Computed values

orthorhombic zinc metagermanate (Amm2, orthorhombic), uniaxial strain ∥ [010]: +3%
functional: mTASK
calculated energy gap: 3.13 eV

orthorhombic BaCaBeSb2 (Cmc2_1, orthorhombic)
functional: HSE06
calculated energy gap: 0.64 eV

tetragonal Y3Au2Zn (P4/mmm, tetragonal)
functional: HSE03
calculated energy gap: 0.00 eV

AgCuHgGeS4 (I-4)
functional: HSE06
calculated energy gap: 1.12 eV